Formula	Symmetry	System	Theory	Remark	Result	observed
NiPtGe2	Pmn2_1	(100) facet, 7.3 Å film	optB88-vdW	doubtful: it includes the strain energy of another functional's geometry	surface energy 1.36 J/m²	-
4H diamond (C)	P63/mmc	(0001) surface, 16.5 Å film, hydrogen-capped	GLLB-SC	-	computed smallest direct gap 5.837 eV	bulk C (diamond, Fd-3m): smallest direct gap = 7.3 eV (298 K)
alumotantite (TaAlO4)	-	substitutional tungsten impurity at the tantalum site (W_Ta), 1 in 8	r²SCAN	doubtful	largest spin moment on one atom 0.423 μB	-
β-Si3N4	P63/m	(0001) surface, 4.4 Å film	PET-MAD-S 1.6+D3(BJ) (machine-learned potential)	-	surface energy 3.34 J/m²	Si3N4 (phase not stated): mean surface energy = 1.8 J/m² (clean powder)
Cu4KS3	P4/mmm	substitutional selenium impurity at the sulfur site (Se_S) (4-fold site), 1 in 12	LDA	doubtful: it includes the strain energy of another functional's geometry	substitution energy 0.53 eV	-
SnSiO4	I-4	(100) surface, 7.9 Å film	r²SCAN	-	electron affinity 4.96 eV	-
ordered GaSe0.75S0.25	P3m1	neutral missing sulfur atom (v_S), 32-atom cell, from the pure elements	revPBE+D3(BJ)	doubtful: it includes the strain energy of another functional's geometry	defect formation energy 3.50 eV	-
ordered Ba0.5Sr0.5Si2	I-4m2	-	PET-OMAD-S (machine-learned potential)	-	bulk modulus 51 GPa	-
MoTaS2Te2	P-6m2	substitutional tungsten impurity at the molybdenum site (W_Mo), 1 in 4	PBE+D3(BJ)	-	lattice constant a 3.280 Å; lattice constant c 13.28 Å; mean distance from the doped site to its 6 nearest neighbours 2.428 Å; change in volume per atom 0.161 %	-
SnAg3In4Au2	Amm2	-	PET-OMAD-S (machine-learned potential)	-	volume 20.4 Å³ per atom	-
BNbO4	I4_1/amd	(110) facet, 4.4 Å film	PBE0@PBE	-	ionization potential 9.43 eV	-
wurtzite AlP	P63mc	(10-10) surface, 10.0 Å film	PBE0@PBE	-	computed smallest direct gap 3.383 eV	bulk AlP (F-43m): smallest direct gap = 3.6 eV (298 K)
Cu3AgBr4	P-43m	-	PBEsol	-	longitudinal speed of sound in a polycrystal 3.331 km/s	-
SnSi5	P3m1	(11-20) facet, 4.0 Å film, hydrogen-capped	LDA	-	computed smallest direct gap 2.003 eV	-
rock-salt PbTe	Fm-3m	-	MS2	-	computed band gap 0.80 eV	band gap = 0.32 eV (298 K)
TiO2	-	thin (110)-oriented layer, about 10 Å thick	PBE	-	ionization potential 7.38 eV	-